DFT results

* monoclinic HfO2 (P21/c), Lu on Hf's site next to a vacancy of O, in its lowest form at each charge: DD-r2SCAN (remark: not checked against measurements) relaxation volume ΔV_rel of the 0 charge state 2.9 Å3